DFT results

Within LAK on r²SCAN geometries, an H atom (neighbours Ga at 1.55 Å (which has 4 O), Zn at 2.11 Å (4 O); nearest O at 2.31 and 2.49 Å) at interstitial H (charge -1; as H on metal; nearest metals Ga at 1.5 Å, Zn at 2.1 Å, Ga at 2.7 Å, Zn at 2.9 Å and Ga at 3.1 Å) in amorphous oxide of Ga and Zn in the atomic ratio 1:1 (remark: such values missed their lab check, which had only other elements; a learned potential made the glass; usually not the lowest form at this charge) is found to have a quadrupole coupling C_Q of ²H of 0.089 MHz and a field-gradient asymmetry η of 0.05.
An H atom (neighbours In at 1.79 Å (which has 4 O), Zn at 1.81 Å (4 O); nearest O at 2.48 and 2.73 Å) at an O vacancy holding one H (charge +1; as H on metal; the missing O was bonded to 2 In and 1 Zn; nearest metals Zn at 1.8 Å, In at 2.1 Å, In at 2.6 Å, In at 3.7 Å and Zn at 3.8 Å) in amorphous oxide of In and Zn in the atomic ratio 2:1 was studied in LAK on r²SCAN geometries (remark: such values missed their lab check, which had only other elements; a learned potential made the glass; includes a lasting rearrangement of the glass), where its quadrupole coupling C_Q of ²H equals 0.064 MHz and its field-gradient asymmetry η equals 0.34.
An H atom (neighbours Ga at 1.54 Å (which has 3 O); nearest O at 2.31 and 2.63 Å) at an O vacancy with one H 2.0 Å away (charge -1; as H on metal; the missing O was bonded to 1 In and 2 Ga; the metals nearest to the vacant site are Ga at 1.5 Å, In at 1.6 Å, Ga at 2.3 Å, Ga at 3.3 Å and Zn at 3.6 Å) in amorphous 1:4:1 indium-gallium-zinc oxide was studied in r2SCAN (remark: such values missed their lab check, which had only other elements; a learned potential made the glass; metals trap two of the electrons, and in HSE06 such forms are almost never as stable as charge +1), where its quadrupole coupling C_Q of ²H equals 0.079 MHz and its field-gradient asymmetry η equals 0.09.
An H atom (neighbours Ga at 1.54 Å (which has 3 O); nearest O at 2.48 and 2.61 Å) at interstitial H (charge -1; as H on metal; nearest metals Ga at 1.5 Å, Ga at 2.5 Å, Ga at 2.8 Å, Ga at 3.0 Å and Ga at 3.2 Å) in a-Ga2O3 was studied in HSE06 on r²SCAN geometries (remark: such values missed their lab check, which had only other elements; a learned potential made the glass; usually not the lowest form at this charge; includes a lasting rearrangement of the glass), where its quadrupole coupling C_Q of ²H equals 0.083 MHz and its field-gradient asymmetry η equals 0.09.
Within HSE06 on r²SCAN geometries, an H atom (neighbours In at 1.82 Å (which has 5 O), In at 2.44 Å (5 O); nearest O at 2.49 and 2.55 Å) at an O vacancy holding one H (charge -1; as H on metal; the missing O was bonded to 3 In and 1 Ga; nearest metals In at 1.6 Å, Ga at 1.7 Å, In at 2.4 Å, In at 2.4 Å and Ga at 3.6 Å) in amorphous In-Ga oxide (In:Ga = 1:1) (remark: such values missed their lab check, which had only other elements; a learned potential made the glass; metals trap two of the electrons, and in HSE06 such forms are almost never as stable as charge +1) is found to have a quadrupole coupling C_Q of ²H of 0.046 MHz and a field-gradient asymmetry η of 0.18.
An H atom (of a hydroxyl; nearest O at 0.968 and 2.08 Å; its O has Zn at 2.11 Å (which has 5 O), In at 2.15 Å (5 O)) at interstitial H (charge -1; as a hydroxyl; nearest metals In at 2.7 Å, Zn at 2.7 Å, Ga at 2.8 Å, Zn at 2.8 Å and Zn at 3.3 Å) in amorphous In-Ga-Zn oxide (In:Ga:Zn = 5:1:6) was studied in r2SCAN (remark: such values missed their lab check, which had only other elements; a learned potential made the glass; it may ionize in a larger cell; metals trap two of the electrons, and in HSE06 such forms are almost never as stable as charge +1), where its quadrupole coupling C_Q of ²H equals 0.287 MHz and its field-gradient asymmetry η equals 0.02.
Within LAK on r²SCAN geometries, an H atom (of a hydroxyl; nearest O at 0.971 and 2.42 Å; its O has In at 2.22 Å (which has 5 O), Ga at 2.22 Å (6 O), In at 2.43 Å (6 O)) at interstitial H (charge +1; as a hydroxyl; nearest metals In at 2.6 Å, Ga at 2.6 Å, In at 2.7 Å, In at 2.8 Å and In at 3.5 Å) in amorphous oxide of In and Ga in the atomic ratio 2:1 (remark: such values missed their lab check, which had only other elements; a learned potential made the glass) is found to have a quadrupole coupling C_Q of ²H of 0.287 MHz and a field-gradient asymmetry η of 0.01.
An H atom (of a hydroxyl; nearest O at 0.992 and 1.64 Å; its O has Zn at 2.00 Å (which has 4 O), In at 2.24 Å (5 O), In at 2.52 Å (5 O)) at an O vacancy holding two H (charge +2; as one H on metal and a hydroxyl; the missing O was bonded to 3 In and 1 Zn; nearest metals In at 2.1 Å, In at 2.2 Å, Zn at 2.7 Å, In at 2.7 Å and Zn at 2.9 Å) in amorphous 3:1:1 indium-gallium-zinc oxide was studied in LAK on r²SCAN geometries (remark: such values missed their lab check, which had only other elements; a learned potential made the glass), where its quadrupole coupling C_Q of ²H equals 0.206 MHz and its field-gradient asymmetry η equals 0.01.
Within LAK on r²SCAN geometries, an H atom (of a hydroxyl; nearest O at 0.996 and 1.68 Å; its O has Zn at 2.00 Å (which has 4 O), Zn at 2.06 Å (4 O), Ga at 2.12 Å (3 O)) at interstitial H (charge -1; as a hydroxyl; nearest metals Zn at 2.5 Å, Ga at 2.5 Å, Zn at 2.6 Å, Ga at 2.7 Å and Zn at 2.8 Å) in amorphous oxide of Ga and Zn in the atomic ratio 1:2 (remark: such values missed their lab check, which had only other elements; a learned potential made the glass; it may ionize in a larger cell; metals trap two of the electrons, and in HSE06 such forms are almost never as stable as charge +1) is found to have a quadrupole coupling C_Q of ²H of 0.203 MHz and a field-gradient asymmetry η of 0.04.
An H atom (of a hydroxyl; nearest O at 1.033 and 1.47 Å; its O has Zn at 1.99 Å (which has 4 O), Zn at 1.99 Å (4 O), Zn at 1.99 Å (4 O)) at interstitial H (charge +1; as a hydroxyl; nearest metals Zn at 2.4 Å, Zn at 2.4 Å, Zn at 2.5 Å, Zn at 2.5 Å and In at 3.0 Å) in amorphous In-Zn oxide (In:Zn = 1:3) was studied in r2SCAN (remark: such values missed their lab check, which had only other elements; a learned potential made the glass; includes a lasting rearrangement of the glass), where its quadrupole coupling C_Q of ²H equals 0.127 MHz and its field-gradient asymmetry η equals 0.12.
Within r2SCAN, an H atom (neighbours In at 1.74 Å (which has 3 O), Zn at 1.98 Å (4 O), In at 2.34 Å (5 O); nearest O at 2.44 and 2.46 Å) at an O vacancy with one H 2.4 Å away (charge -1; as H on metal; the missing O was bonded to 2 In, 1 Ga and 1 Zn; the metals nearest to the vacant site are In at 1.5 Å, In at 1.8 Å, Zn at 2.6 Å, Ga at 2.9 Å and Zn at 3.7 Å) in amorphous 5:1:3 indium-gallium-zinc oxide (remark: such values missed their lab check, which had only other elements; a learned potential made the glass; it may ionize in a larger cell; metals trap two of the electrons, and in HSE06 such forms are almost never as stable as charge +1) is found to have a quadrupole coupling C_Q of ²H of 0.062 MHz and a field-gradient asymmetry η of 0.45.
An H atom (neighbours Ga at 1.69 Å (which has 4 O), In at 2.10 Å (5 O), In at 2.13 Å (4 O); nearest O at 2.34 and 2.45 Å) at interstitial H (charge -1; as H on metal; nearest metals Ga at 1.7 Å, In at 2.1 Å, In at 2.1 Å, In at 2.9 Å and Ga at 3.2 Å) in amorphous 3:2:1 indium-gallium-zinc oxide was studied in r2SCAN (remark: such values missed their lab check, which had only other elements; a learned potential made the glass; usually not the lowest form at this charge), where its quadrupole coupling C_Q of ²H equals 0.037 MHz and its field-gradient asymmetry η equals 0.67.
An H atom (neighbours Zn at 1.58 Å (which has 2 O), In at 2.15 Å (5 O), In at 2.42 Å (4 O); nearest O at 2.51 and 2.52 Å) at an O vacancy with one H 2.0 Å away (charge -1; as H on metal; the missing O was bonded to 1 In and 3 Zn; the metals nearest to the vacant site are In at 1.6 Å, Zn at 1.9 Å, Zn at 2.1 Å, Zn at 2.6 Å and Zn at 3.3 Å) in amorphous oxide of In and Zn in the atomic ratio 1:1 was studied in r2SCAN (remark: such values missed their lab check, which had only other elements; a learned potential made the glass; it may ionize in a larger cell; metals trap two of the electrons, and in HSE06 such forms are almost never as stable as charge +1), where its quadrupole coupling C_Q of ²H equals 0.071 MHz and its field-gradient asymmetry η equals 0.11.
Within r2SCAN, an H atom (neighbours In at 1.75 Å (which has 4 O); nearest O at 2.56 and 2.69 Å) at an O vacancy with one H 2.8 Å away (charge -1; as H on metal; the missing O was bonded to 4 In; the metals nearest to the vacant site are In at 1.8 Å, In at 2.1 Å, In at 2.1 Å, In at 2.6 Å and In at 3.7 Å) in amorphous In2O3 (remark: such values missed their lab check, which had only other elements; a learned potential made the glass; it may ionize in a larger cell; metals trap two of the electrons, and in HSE06 such forms are almost never as stable as charge +1) is found to have a quadrupole coupling C_Q of ²H of 0.054 MHz and a field-gradient asymmetry η of 0.10.
Within LAK on r²SCAN geometries, an H atom (of a hydroxyl; nearest O at 0.979 and 2.03 Å; its O has In at 2.25 Å (which has 5 O), In at 2.27 Å (5 O), In at 2.51 Å (7 O)) at interstitial H (charge +1; as a hydroxyl; nearest metals Zn at 2.5 Å, In at 2.5 Å, In at 2.8 Å, In at 2.9 Å and Ga at 2.9 Å) in amorphous In-Ga-Zn oxide (In:Ga:Zn = 3:1:2) (remark: such values missed their lab check, which had only other elements; a learned potential made the glass) is found to have a quadrupole coupling C_Q of ²H of 0.258 MHz and a field-gradient asymmetry η of 0.05.
An H atom (neighbours In at 1.98 Å (which has 5 O), In at 2.13 Å (4 O), In at 2.40 Å (4 O); nearest O at 2.59 and 2.71 Å) at an O vacancy holding one H (charge +1; as H on metal; the missing O was bonded to 3 In; nearest metals In at 2.0 Å, In at 2.1 Å, In at 2.4 Å, Ga at 3.1 Å and Zn at 3.3 Å) in amorphous 2:3:1 indium-gallium-zinc oxide was studied in HSE06 on r²SCAN geometries (remark: such values missed their lab check, which had only other elements; a learned potential made the glass), where its quadrupole coupling C_Q of ²H equals -0.026 MHz and its field-gradient asymmetry η equals 0.38.
Within HSE06 on r²SCAN geometries, an H atom (of a hydroxyl; nearest O at 1.003 and 1.65 Å; its O has Ga at 1.91 Å (which has 5 O), Ga at 2.07 Å (5 O), In at 2.31 Å (6 O)) at interstitial H (charge +1; as a hydroxyl; nearest metals Ga at 2.3 Å, Ga at 2.5 Å, Ga at 2.6 Å, In at 2.8 Å and In at 2.9 Å) in amorphous oxide of In and Ga in the atomic ratio 1:2 (remark: such values missed their lab check, which had only other elements; a learned potential made the glass) is found to have a quadrupole coupling C_Q of ²H of 0.182 MHz and a field-gradient asymmetry η of 0.02.
Within r2SCAN, an H atom (neighbours Ga at 1.63 Å (which has 3 O), Zn at 1.76 Å (4 O); nearest O at 2.52 and 2.69 Å) at interstitial H (charge -1; as H on metal; nearest metals Ga at 1.6 Å, Zn at 1.8 Å, Ga at 3.0 Å, Ga at 3.1 Å and Ga at 3.2 Å) in amorphous Ga-Zn oxide (Ga:Zn = 2:1) (remark: such values missed their lab check, which had only other elements; a learned potential made the glass; usually not the lowest form at this charge; includes a lasting rearrangement of the glass) is found to have a quadrupole coupling C_Q of ²H of 0.088 MHz and a field-gradient asymmetry η of 0.05.
Within LAK on r²SCAN geometries, an H atom (neighbours Zn at 1.56 Å (which has 3 O), Ga at 1.92 Å (4 O); nearest O at 2.34 and 2.48 Å) at interstitial H (charge -1; as H on metal; nearest metals Zn at 1.6 Å, Ga at 1.9 Å, Ga at 2.7 Å, Zn at 2.7 Å and Zn at 3.6 Å) in amorphous 1:3:2 indium-gallium-zinc oxide (remark: such values missed their lab check, which had only other elements; a learned potential made the glass; usually not the lowest form at this charge) is found to have a quadrupole coupling C_Q of ²H of 0.069 MHz and a field-gradient asymmetry η of 0.33.
An H atom (of a hydroxyl; nearest O at 0.987 and 1.71 Å; its O has Ga at 1.84 Å (which has 4 O), In at 2.15 Å (6 O)) at interstitial H (charge +1; as a hydroxyl; nearest metals Ga at 2.2 Å, Ga at 2.5 Å, In at 2.6 Å, Ga at 2.8 Å and Ga at 3.0 Å) in amorphous oxide of In and Ga in the atomic ratio 1:5 was studied in HSE06 on r²SCAN geometries (remark: such values missed their lab check, which had only other elements; a learned potential made the glass), where its quadrupole coupling C_Q of ²H equals 0.224 MHz and its field-gradient asymmetry η equals 0.14.
Within r2SCAN, an H atom (of a hydroxyl; nearest O at 0.970 and 2.22 Å; its O has Zn at 2.05 Å (which has 4 O), In at 2.20 Å (6 O), In at 2.50 Å (6 O)) at interstitial H (charge +1; as a hydroxyl; nearest metals Zn at 2.4 Å, In at 2.5 Å, Zn at 2.7 Å, In at 2.7 Å and Ga at 3.0 Å) in amorphous 2:1:3 indium-gallium-zinc oxide (remark: such values missed their lab check, which had only other elements; a learned potential made the glass; includes a lasting rearrangement of the glass) is found to have a quadrupole coupling C_Q of ²H of 0.288 MHz and a field-gradient asymmetry η of 0.02.
Within HSE06 on r²SCAN geometries, an H atom (neighbours Ga at 1.64 Å (which has 3 O), In at 2.11 Å (5 O); nearest O at 2.73 and 2.76 Å) at an O vacancy holding two H (charge 0; as two H on metals; the missing O was bonded to 3 In and 1 Ga; nearest metals Ga at 1.9 Å, In at 2.3 Å, In at 2.4 Å, In at 2.8 Å and Zn at 3.3 Å) in amorphous InGaZnO4 of low density (5.53 g/cm³) (remark: such values missed their lab check, which had only other elements; a learned potential made the glass; includes a lasting rearrangement of the glass) is found to have a quadrupole coupling C_Q of ²H of 0.064 MHz and a field-gradient asymmetry η of 0.31.
An H atom (of a hydroxyl; nearest O at 0.981 and 2.07 Å; its O has Ga at 1.91 Å (which has 4 O), Zn at 2.00 Å (4 O), In at 2.47 Å (7 O)) at interstitial H (charge -1; as a hydroxyl; nearest metals Ga at 2.2 Å, Zn at 2.3 Å, In at 2.4 Å, In at 3.0 Å and In at 3.0 Å) in amorphous 2:1:1 indium-gallium-zinc oxide was studied in HSE06 on r²SCAN geometries (remark: such values missed their lab check, which had only other elements; a learned potential made the glass; it may ionize in a larger cell; metals trap two of the electrons, and in HSE06 such forms are almost never as stable as charge +1), where its quadrupole coupling C_Q of ²H equals 0.254 MHz and its field-gradient asymmetry η equals 0.05.